Crystal & Symmetry & Functional & Net moment [μB per atom] \\
\hline
Li3TaO4 & No. 13 & DFT (r2SCAN) & 0.0 \\
Ni2Sn & No. 194 & DFT (r2SCAN) & 0.0 \\
LaBiO2Se & No. 107 & r2SCAN+D4 & 0.0 \\
NpSb2 & No. 64 & DFT (r2SCAN) & 0.0 \\
TlBiO3 & No. 161 & DFT (r2SCAN) & 0.0 \\
Cr5Ge3 & No. 140 & DFT (r2SCAN) & 0.0 \\
SiP2O7 & No. 176 & DFT (r2SCAN) & 0.0 \\
ScZrF7 & No. 18 & DFT (r2SCAN) & 0.0 \\
CsLi3Pt6 & No. 175 & DFT (r2SCAN) & 0.0 \\
La2PBr2 & No. 164 & r2SCAN+rVV10 & 0.0 \\
CoAlO3 & No. 148 & r2SCAN+U & 0.0 \\
PbFCl-type CaHCl & P4/nmm & DFT (r2SCAN) & 0.0 \\